formula & system & functional & remark & result \\
\hline
W(110) (clean surface) & H2O adsorbed on a full inhibitor layer of aniline (bound by aniline → C6H6N* + ½ H2; 2.7 per nm²), lateral cell area: 1.48 nm² & transition-state theory on rev-vdW-DF2//r2SCAN+rVV10 & r2SCAN+rVV10 missed its lab check on layers' densities and losses & Arrhenius activation energy of molecular desorption at 250 °C 0.25 eV; base-10 logarithm of the rate constant for desorption of the intact molecule in s⁻¹ at 150 °C 12.3; base-10 logarithm of the rate constant for desorption of the intact molecule in s⁻¹ at 250 °C 12.8 \\
amorphous HfO2 with 6.7 OH per nm² & reaction O-H* + Hf(NEtMe)4 → O-Hf(NEtMe)3* + HNEtMe (Hf(NEtMe)4 = tetrakis(ethylmethylamido)hafnium), 1.19 nm² cell & r2SCAN+rVV10 & not checked against measurements; crowded by its periodic images; one patch of a glass that a learned potential made & ΔE, separated reactants → separated products -2.32 eV \\
bare Ru(0001) & methanesulfonic acid adsorbed, 1.01 nm² cell & transition-state theory on optB88-vdW//r2SCAN+rVV10 & not checked against measurements; a lower, reacted state exists & Arrhenius activation energy of molecular desorption at 250 °C 0.86 eV; base-10 logarithm of the rate constant for desorption of the intact molecule in s⁻¹ at 150 °C 6.9; base-10 logarithm of the rate constant for desorption of the intact molecule in s⁻¹ at 250 °C 8.9; base-10 logarithm of the rate constant for desorption of the intact molecule in s⁻¹ at 350 °C 10.2; base-10 logarithm of the rate constant for desorption of the intact molecule in s⁻¹ at 450 °C 11.1 \\
Cu(111) (clean surface) & reaction HfCl4 → HfCl3* + Cl* at a full inhibitor layer of butylamine (bound by BuNH2 → C4H10N* + ½ H2; 6.1 per nm²), 1.48 nm² periodic slab, gas held at 10 Pa & transition-state theory on rev-vdW-DF2//r2SCAN+rVV10 & not checked against measurements; a product has no bond to the surface, and might desorb; an inhibitor lifts off the surface, over an unknown barrier; from a constrained structure, not a true saddle; includes a rearrangement of the surface; the inhibitors move aside, over an unknown barrier; the top may be a constrained point on the way into the layer; with estimated vibrations & log10(k_−1/s⁻¹) for the reverse step at 250 °C -4.4 \\
a-SiO$_2$ (4.1 OH/nm²) & reaction AlH3(NMe3) → AlH3* + NMe3 (AlH3(NMe3) = trihydrido(trimethylamine)aluminium) at a full inhibitor layer of (dimethylamino)trimethylsilane (bound by SiMe3(NMe2) + H* → SiC3H9* + C2H7N; 2.8 per nm²), less one molecule per cell,, 1.45 nm² periodic slab, gas held at 10 Pa & transition-state theory on r2SCAN+rVV10 & not checked against measurements; from a constrained structure, not a true saddle; one patch of a glass that a learned potential made; the products lie above the transition state; the slab has a lower form; with estimated vibrations & base-10 logarithm of the per-site net rate in s⁻¹ at 150 °C, assuming no competing reactions -1.9; base-10 logarithm of the per-site net rate in s⁻¹ at 250 °C, assuming no competing reactions -0.8; base-10 logarithm of the per-site net rate in s⁻¹ at 350 °C, assuming no competing reactions -0.1 \\
clean TiN(100) & SiH3(NSi2H6) adsorbed on a full inhibitor layer of butanethiol (bound by BuSH → C4H9S* + ½ H2; 5.6 per nm²), less one molecule per cell,, lateral cell area: 1.78 nm² & r2SCAN+rVV10 & not checked against measurements; its electronic state is in doubt; the reference layer relaxed to a lower form & adsorption energy for molecular (undissociated) adsorption, negative if favorable -0.38 eV \\
bare Mo(110) & reaction [C8H17O3P]H* + MoCl5 → [C8H17O3P]MoCl4* + HCl at a full inhibitor layer of octylphosphonic acid (bound by OctPO3H2 → PC8H18O3* + ½ H2; 5.9 per nm²), less one molecule per cell,, 1.54 nm² cell, gas at 10 Pa & transition-state theory on r2SCAN+rVV10 & not checked against measurements; a higher saddle may lie on the way; each molecule is taken to wait as the bound ion; from a constrained structure, not a true saddle; the adsorbed precursor is ionized, so this holds only at about one per cell; the reference layer relaxed to a lower form; with estimated vibrations & Arrhenius activation energy for reaction from the adsorbed state (400 °C) 1.01 eV; base-10 logarithm of the Arrhenius A factor for reaction from the adsorbed precursor state in s⁻¹ at 400 °C 12.0; log10 of the rate constant from the adsorbed state in s⁻¹ at 400 °C 4.5 \\